Crystal  System  Method  Remark  Domain-wall motion barrier without the defect, for the same wall area [eV]
Al_Hf–V_O pair at the 180° domain wall lying in the (010) plane of the polar o-phase (Pca2₁) of HfO$_2$  Pbca-type DW (tetragonal-mode reversal, no polar-layer shift), charge state +1, complex at (0, 0, 0) and (-0.25, -0.25, 0.25) of the nonpolar parent, 3-coordinate O site, 53 Å² of DW per complex, DW migration with O crossing the cation plane  LDA on r2SCAN+rVV10 geometries  not checked against measurements  0.840
(B_Al, O_N) defect pair at the 180° domain wall parallel to (11-20) in hexagonal wurtzite AlN  armchair inversion domain boundary, charge state +1, defect pair at (0.333, 0.667, 0) and (-0.333, 0.333, 0) in the nonpolar parent cell, wall area 107 Å² per pair, wall kept planar during motion  HSE06 on r2SCAN+rVV10 geometries  not checked against measurements  2.017
Gd in place of Zr at the 180° domain wall on (010) in polar orthorhombic (Pca21) ZrO2  with the tetragonal pattern kept and the polar layers in register, charge -1, defect at (0, 0, 0) of the non-polar parent's cell, one defect per 54 Å² of wall, wall moving with oxygen staying in its cation tetrahedron  LDA on r2SCAN+rVV10 geometries  not checked against measurements  0.174
Y_Hf–V_O pair at the 180° domain wall lying in the (100) plane of the polar o-phase (Pca2₁) of HfO$_2$  with the tetragonal pattern reversed and the polar layers in register, charge +1, defect at (0, 0, 0) and (-0.25, -0.25, 0.25) of the non-polar parent's cell, 3-fold O site, one defect per 51 Å² of wall, wall moving with oxygen crossing the cation plane  LDA on r2SCAN+rVV10 geometries  not checked against measurements  0.124